DFT results

Within PBEsol ΔSCF on r²SCAN+rVV10 geometries, a surface Hf atom (bonded to 5 O and F, and to Cl of the adsorbate; 3.4 Å below the adsorbate-free surface's top heavy atom) beside intact adsorbed AlCl3 on amorphous HfO₂ surface at a coverage of 6.7 F atoms per nm² (adsorbed at an areal density of 0.84/nm²) (remark: its lab check passed, but had no case like this; one small patch, and a learned potential made the glass; the surface is metastable, as it has a lower form; its calibration, in a metal, may not carry over; less sure for a transition metal in a compound) is found to have a core-level Hf 4f7/2 binding energy (from the vacuum level of the adsorbate-free surface, calibrated to one measured line) of 22.12 eV.